DFT results

formula & space group & case & theory & remark & result \\
\hline
MnSeTe & - & sheet, two layers, parallel, Se over Mn & HSE03 & doubtful & WF 4.89 eV \\
Hf2OsIn3 & P63/mmc & - & HSE06 & - & mean atomic volume 19.8 Å3/atom \\
hexagonal ordered In0.5Al0.5Sb & P6_3mc & - & PBEsol & - & E_form 0.08 eV per atom \\
tetragonal MnPdAl2 & P4/mmm & - & RPA@PBEsol & doubtful: it includes the strain energy of another functional's geometry & E_form -0.57 eV per atom \\
orthorhombic MnRh5 & Cmmm & - & WC & - & calculated band gap E_g 0.00 eV \\
C15 HfCr2 & - & - & HSE06 & - & mean atomic volume 14.5 Å3/atom \\
Fe2PtPdSiGe & P4mm & 1 + 1 superlattice & WC & - & E_form -0.36 eV per atom \\
CaAsH & R3m & - & MACE-MPA-0 (machine-learned potential) & - & elastic stiffness constant C44 26.70 GPa; highest Gamma-point phonon wavenumber of the calculated cell 1972 cm⁻¹; ν_VRH 0.327; polycrystalline P-wave velocity 4.287 km/s; polycrystalline transverse sound velocity 2.175 km/s; elastic-constant Debye temperature T_D 268.7 K \\
fergusonite YNbO4 & C2/c & - & MGGAC & - & orientationally averaged effective hole mass (harmonic average) 1.805 m₀ \\
Cd2SeS & P3m1 & 1 + 1 superlattice & Stillinger-Weber (force field) & - & VRH shear modulus G 35.97 GPa; Hill-averaged Young's modulus 89.21 GPa; ν_VRH 0.240; polycrystalline P-wave velocity 4.448 km/s; polycrystalline transverse sound velocity 2.601 km/s; elastic-constant Debye temperature T_D 289.1 K \\
Co4Al4GaGe & P-3m1 & 1 + 1 superlattice & PBEsol & - & mean atomic volume 13.4 Å3/atom \\
trigonal CaSn2S3 & P-3m1 & - & HSE06 & - & mean atomic volume 24.4 Å3/atom \\